Simulation summary

Compound; Case; Method; Result
180° domain wall of (010) orientation in Hf0.889Y0.056Nb0.056O2 in its polar orthorhombic Pca2_1 structure; tetragonal distortion pattern preserved across the wall, polar layers aligned, single random configuration of 216 sites; r2SCAN+rVV10; "mean bond length dav of Hf away from the domain wall 2.146 Å; mean bond length dav of Y away from the domain wall 2.270 Å; mean bond length dav of Nb away from the domain wall 2.071 Å; mean bond length of Hf at the wall 2.152 Å; mean bond length of Nb at the wall 2.010 Å"
monoclinic Hf0.5Zr0.5O2, space group P21/c; epitaxially strained to the (011) plane of the polar phase at +1% biaxial strain, in its own lowest-energy orientation, single Hf16Zr16O64 SQS; r2SCAN+rVV10; average first-shell bond length of Hf 2.119 Å